Calculated properties

crystal	symmetry	system	theory	remark	result
cesium thorium bromide Cs2ThBr6	Fm-3m	-	r2SCAN + SOC	-	VB split-off energy 0.26 eV
CdInPS	R3m	indium-site manganese, at the allowed chemical potentials that minimize its formation energy	r2SCAN+rVV10 with HSE06 band edges	further charges may be stable	energy of formation for net charge +1 with the electron chemical potential at the VBM 1.33 eV; energy of formation for net charge 0 with the electron chemical potential at the VBM 1.23 eV
calcium copper zinc phosphide Ca3Cu2Zn2P4	P-3m1	-	HSE06 + SOC	-	thermoelectric power of the undoped crystal at 300 K with density-of-states scattering 963 μV/K
rubidium lutetium oxide RbLuO2	R-3m	oxygen-site chlorine, at the allowed chemical potentials that minimize its formation energy	r2SCAN with HSE06 band edges	further charges may be stable	energy of formation for net charge +1 with the electron chemical potential at the VBM -0.64 eV
barium zinc iridium oxide Ba3ZnIrO6	C2/c	-	r²SCAN	-	Vzz(Ir) 23.6 ×10²¹ V/m²; EFG asymmetry (Ir) 0.97
palladium phosphide PdP4	P21/c	-	r²SCAN	-	energy above the convex hull 58 meV atom⁻¹
Ba4Bi5As2	P2/m	-	r2SCAN+rVV10	-	fraction of daylight transmitted by a 10-nm-thick film 39 %
Au2HfAl	P63/mmc	197Au Mössbauer spectrum	r²SCAN	-	quadrupolar splitting for Au 0.12 mm/s; Vzz(Au) 1.16 ×10²¹ V/m²; EFG asymmetry (Au) 0.00
cubic C(100)/cubic NiO(100)	-	-	r2SCAN+rVV10	-	interfacial dipole 1.04 eV
potassium lithium oxide KLiO	Cmce	p-type conduction	HSE06 + SOC	-	thermoelectric power (TEP) at 600 K with doping of 1e+18 per cubic centimetre 865 μV/K; thermoelectric power (TEP) at 600 K with doping of 1e+19 per cubic centimetre 666 μV/K; thermoelectric power (TEP) at 600 K with doping of 1e+20 per cubic centimetre 468 μV/K; thermoelectric power (TEP) at 600 K with doping of 1e+21 per cubic centimetre 268 μV/K
Na8GeAs4	Fd-3m	native arsenic interstitial	DD-RSH-CAM	-	(0/+1) level relative to the valence band maximum 0.97 eV; (0/+1) level's depth below the conduction band minimum 0.08 eV; (−1/0) level relative to the valence band maximum 1.03 eV; (−1/0) level's depth below the conduction band minimum 0.01 eV
PbFCl-type europium(II) fluoride bromide	-	-	r2SCAN+U	-	TCW 0.55 K
sodalite-type Cd4Al6O12S	-	600 K	r²SCAN	-	phononic part of the thermal conductivity 4.3 W/mK; monoisotopic lattice thermal conductivity 4.3 W/mK; phonon thermal conductivity for a grain size of 100 nm 2.6 W/mK; lattice component of thermal diffusivity 1.7 mm²/s; mode-heat-capacity-weighted average anharmonic linewidth as a percentage of frequency 2.7
Fe2(SO4)3	R-3	at 300 K	r2SCAN+U	-	κ_lat (a axis) 1.8 W/mK; LTC along the b-axis 1.8 W/mK; κL along c 1.8 W/mK
coesite (SiO2)	C2/c	Fe on Si's site, site 8f at 0.22 0.41 0.46	r2SCAN with HSE06 band edges	-	(−2/−1) level's depth below the conduction band minimum 0.59 eV
iron palladium oxide Fe2PdO	Cm	-	r²SCAN	-	average partial charge on iron by Bader partitioning 0.90 e; average partial charge on palladium by Bader partitioning -0.57 e; average partial charge on oxygen by Bader partitioning -1.24 e
intermetallic Ta6FeAl	Pm-3	-	r²SCAN	-	TCW -337 K
Ni2Ir	Cmcm	-	r2SCAN + SOC	-	magnetocrystalline anisotropy energy per unit volume 16.5 MJ/m³; E_MAE 1.9 meV per magnetic atom; μ₀H_a 64 T; hardness parameter κ 7.07; BH_max limit 83 kJ/m³
intermetallic HfTiFe	Imma	-	r2SCAN + SOC	-	magnetocrystalline anisotropy energy per unit volume 0.96 MJ/m³; E_MAE 0.29 meV per magnetic atom
barium zinc fluoride Ba2ZnF6	I4/mmm	fluorine-site sulfur, 4c site (0, 0.5, 0), most favorable growth conditions for this defect	r2SCAN with HSE06 band edges	further charges may be stable	energy of formation for net charge +2 with the electron chemical potential at the VBM -0.85 eV
lanthanum platinum boride LaPt6B2	P6/mmm	-	r²SCAN	-	Vzz(B) -0.11 ×10²¹ V/m²; magnitude of e²qQ/h at the B site 0.112 MHz; highest B NQR frequency 0.056 MHz
YP3O9 (yttrium polyphosphate)	C2221	-	r²SCAN	-	Y root mean square displacement (1D RMSD) at 0 K 0.036 Å; P root mean square displacement (1D RMSD) at 0 K 0.041 Å; O root mean square displacement (1D RMSD) at 0 K 0.062 Å
barium yttrium gold selenide BaYAuSe3	Pnma	-	r2SCAN+rVV10	-	Vzz(Au) 7.32 ×10²¹ V/m²; EFG asymmetry (Au) 0.18; magnitude of e²qQ/h at the Au site 96.8 MHz; highest Au NQR frequency 48.7 MHz
intermetallic NbV4Fe5	P4/mmm	-	r2SCAN + SOC	-	Nb orbital moment for magnetization along the c axis -0.009 Bohr magnetons
intermetallic MgZrMn4	F-43m	-	r²SCAN	-	TCW -947 K
CaGe2 (calcium digermanide)	P-3m1	-	HSE06 + SOC	-	thermoelectric power of the undoped crystal at 300 K with density-of-states scattering 17 μV/K
RbBiHgF6	P312	-	r²SCAN	-	Vzz(Hg) 10.5 ×10²¹ V/m²; EFG asymmetry (Hg) 0.00; magnitude of e²qQ/h at the Hg site 98.0 MHz; highest Hg NQR frequency 49.0 MHz
cubic hafnium vanadate	Pa-3	oxygen-site chlorine, Wyckoff 24d, x = 0.06, y = 0.7, z = 0.41	r2SCAN with HSE06 band edges	further charges may be stable	(0/+1) level's depth below the conduction band minimum 0.83 eV
scandium cobalt rhodium carbide ScCo2RhC	P4/mmm	-	r²SCAN	With all its spins parallel, the crystal lies 39 meV per spin above this order in r2SCAN, which is far more than in the model. So its spins don't follow the model, and none of these values can be relied on	TCW 338 K
Ba3ZnON2	P4/mmm	nitrogen-site sulfur, at the allowed chemical potentials that minimize its formation energy	r2SCAN with HSE06 band edges	further charges may be stable	defect formation energy E^f for a mid-gap Fermi level 1.26 eV
lithium thallium neptunium sulfide LiTl3Np2S6	C2/m	Np-237 Mossbauer data	r2SCAN+rVV10	-	isomeric shift of Np referred to NpAl2 -4 mm/s
K2N2F	C2/m	-	HSE06	-	calculated Eg (direct) 1.63 eV